{"compound": "rhombohedral Sb2Te3", "space_group": "R-3m", "system": "Mn substituting for Sb, 1 in 14", "method": "r²SCAN+rVV10", "substitution energy [eV]": -0.66}
{"compound": "SrMg2H6", "space_group": "#123", "system": "neutral Sr vacancy, periodic cell with 72 atoms", "method": "DFT (r2SCAN)", "mean outward shift of the defect site's first shell of neighbours [Å]": 0.163, "largest shift of a host atom [Å]": 0.181}